Computed values

LaMg<sub>3</sub>In<sub>2</sub> [C2/m] by r2SCAN → elastic constant C<sub>44</sub> 28.0 GPa, elastic constant C<sub>55</sub> 12.4 GPa, elastic constant C<sub>66</sub> 38.2 GPa, elastic constant C<sub>15</sub> 0.8 GPa, elastic constant C<sub>25</sub> 3.3 GPa, elastic constant C<sub>35</sub> 8.8 GPa